Computed values

[r2SCAN] LaPd2Sn2 in P4/nmm: states at the Fermi level per eV per atom of its element (La 5d) = 0.84, states at the Fermi level per eV per atom of its element (La 4f) = 0.10, states at the Fermi level per eV per atom of its element (Pd 4d) = 0.26, states at the Fermi level per eV per atom of its element (Sn 5s) = 0.054, states at the Fermi level per eV per atom of its element (Sn 5p) = 0.46